compound; symmetry; system; theory; remark; result
orthorhombic perovskite CaO3Ti; -; Ca-site Er (Er_{Ca}); DFT-HSE06; "further charges may be stable; By its imaginary polar vibration the perfect crystal would distort at 0 K, and these numbers are for the undistorted form; 4f levels left out"; "trap level Et − Ev (+1/0) 3.92 eV; trap depth Ec − Et (+1/0) 0.00 eV"
ordered In0.5Al0.5N; #33; vacancy on the In sublattice (V_{In}); r2SCAN with HSE06 band edges; -; "trap level Et − Ev (0/−1) 1.69 eV; trap depth Ec − Et (0/−1) 1.09 eV; trap level Et − Ev (−2/−3) 2.47 eV; trap depth Ec − Et (−2/−3) 0.31 eV"
O3PbZr; #38; vacancy on the O sublattice (V_{O}), crystallographic site 4e, x/a = 0.5, y/b = 0.23, z/c = 0.15; r2SCAN with HSE06 band edges; "further charges may be stable; By its imaginary polar vibration the perfect crystal would distort at 0 K, and these numbers are for the undistorted form"; "zero-phonon line for hole capture in charge state 0 2.74 eV; dFC (hole capture, initial charge state 0) 0.79 eV; mean phonon energy of the q → q + 1 hole-capture transition with q = 0 36 meV; classical barrier ΔEb for non-radiative hole capture in the 0 charge state 1.22 eV; vertical emission energy for radiative hole capture by the 0 state 1.96 eV; PL FWHM (300 K, hole capture, initial charge 0) 0.51 eV"
Pd2Si2Yb; #139; (001) surface, half a layer of Si termination above Yb; DFT-r2SCAN; -; vacuum work function 4.21 eV
CuHoS2; #62; (100) surface, S termination above Ho, from the bulk band edges; DFT-r2SCAN; 4f levels left out; valence band maximum below the vacuum level 5.66 eV
zinc-blende SeZn; #216; Zn-site Cr (Cr_{Zn}); r2SCAN with HSE06 band edges; -; "no. of unpaired electrons for defect charge +2 2; no. of unpaired electrons for defect charge +1 3; no. of unpaired electrons for defect charge 0 4; no. of unpaired electrons for defect charge -1 5"
Gd0.75Y0.25AlO3; #62; randomly mixed alloy; DFT-r2SCAN; -; "mixing energy 1.3 meV/atom; Ω (regular solution model) 0.034 eV per shared site; total spin moment per atom 0.00 μB/atom; density 6.92 g/cm^3; volume in excess of the Vegard's law prediction 0.0 %"
Sr2RuO5; Pnma; (001) surface, ending in Sr over O; DFT-r2SCAN; -; theoretical energy gap at the surface 0.26 eV
Cu2MgSSiTe3; #8; (11-1) surface, Te termination above Si, from the bulk band edges; r2SCAN+rVV10; -; valence band maximum below the vacuum level 5.30 eV
La4O8Si; #62; O-site C (C_{O}), 4c site (0.34, 0.25, 0.76); r2SCAN with HSE06 band edges; further charges may be stable; PL band width W(300 K) for electron capture by the +3 state 0.76 eV
IrSr6Zn; #12; -; r2SCAN+rVV10; -; "NN Sr–Ir separation 2.91 Å; NN Sr–Zn separation 3.16 Å"
theta-CuAl2; I4/mcm; dilute Sb solute; DFT-r2SCAN; "it replaces Al; with a chemical potential of 0.0 eV for the replaced atom"; solution energy relative to the elemental solute 0.92 eV
BaF6Sn; #148; (14-50) surface, F (out of BaSnF2) termination above half a layer of F, half a layer of F, BaSnF (out of BaSnF2) and 2 F; DFT-r2SCAN; -; "occupied surface-state level above the bulk VBM 0.61 eV; mean in-plane tensile surface stress 0.6 N/m"
O2RbY; #166; native O interstitial (O_{i}); r2SCAN with HSE06 band edges; further charges may be stable; "no. of unpaired electrons for defect charge +1 1; no. of unpaired electrons for defect charge 0 0.00; no. of unpaired electrons for defect charge -2 0.00"
Ag2CdS4Si; #31; S-site N (N_{S}), 2a (0, 0.39, 0.87); r2SCAN with HSE06 band edges; -; "trap level Et − Ev (0/−1) 0.72 eV; trap depth Ec − Et (0/−1) 1.48 eV"
zircon-type AsO4Sc; #141; As-site Si (Si_{As}); r2SCAN with HSE06 band edges; further charges may be stable; "ZPL of the conduction-band-to-defect transition (initial charge state 0) 4.59 eV; lattice reorganization energy λ (e⁻ capture, initial q = 0) 1.18 eV; mean phonon energy ħω for electron capture at q = 0 66 meV; lower limit of the Huang-Rhys parameter for electron capture at q = 0 17.9; classical electron capture barrier for charge state 0 2.45 eV; photoluminescence peak energy for radiative recombination of a conduction-band electron with the defect in charge state 0 3.41 eV"
B2O4Sr; #60; B-site Ge (Ge_{B}); DFT-HSE06; further charges may be stable; "trap level Et − Ev (+1/−1) 3.30 eV; trap depth Ec − Et (+1/−1) 3.53 eV"
BeMgS2; #122; (102) surface, S termination above Mg2Be2S2, from the bulk band edges; DFT-r2SCAN; -; valence band maximum below the vacuum level 6.66 eV
Cl6PtRb2; #225; native Pt interstitial (Pt_{i}); r2SCAN+rVV10 with HSE06 band edges; further charges may be stable; "no. of unpaired electrons for defect charge +4 0.00; no. of unpaired electrons for defect charge +2 0.00; no. of unpaired electrons for defect charge +1 1; no. of unpaired electrons for defect charge 0 0.00; no. of unpaired electrons for defect charge -1 1; no. of unpaired electrons for defect charge -2 0.00"
Cd3ZnTe4; P-43m; (110) surface, ending in CdZnTe2 over Te, from the bulk band edges; r2SCAN+rVV10; -; valence band maximum below the vacuum level 5.53 eV
ordered Ga0.875Al0.125As; #216; Al-site Mg (Mg_{Al}); DD-RSH-CAM; -; "trap level Et − Ev (0/−1) 0.04 eV; trap depth Ec − Et (0/−1) 1.60 eV"
jadeite (AlNaO6Si2); -; (110) surface, O termination above AlO, from the bulk band edges; DFT-r2SCAN; -; valence band maximum below the vacuum level 7.90 eV
GeMgP2; #122; P-site C (C_{P}); r2SCAN with HSE06 band edges; -; PL band width W(300 K) for electron capture by the 0 state 0.33 eV
CoLa3O6S3W; #176; H interstitial defect (H_{i}), at the defect's most favorable μ limit; r2SCAN with HSE06 band edges; further charges may be stable; formation energy with the Fermi level at midgap 1.34 eV